Formula; Space group; Theory; Remark; Mixing energy relative to Ga5AlN2As4 and Ga5AlP2As4 in the Cm structure [meV/atom]
Ga5AlPNAs4; Cm, #8; HSE; doubtful: it includes the strain energy of another functional's geometry; 24.51